## CoTaB in P-62m
r2SCAN meta-GGA results
bulk modulus K: 286 GPa

## Mn2WB4 in Immm
r2SCAN meta-GGA results
bulk modulus K: 274 GPa

## ZnMg4Se5 in R3m
r2SCAN+rVV10 results
bulk modulus K: 53 GPa

## Er3Si5 in P-62m
r2SCAN meta-GGA results
bulk modulus K: 86 GPa

## PtSe in P42/mmc
r2SCAN+rVV10 results
bulk modulus K: 123 GPa

## AlZn2Ag in R-3m
r2SCAN+rVV10 results
bulk modulus K: 101 GPa

## GaGd3 in Pm-3m
r2SCAN meta-GGA results
bulk modulus K: 49 GPa

## Sb3Se4 in C2/m
r2SCAN+rVV10 results
bulk modulus K: 31 GPa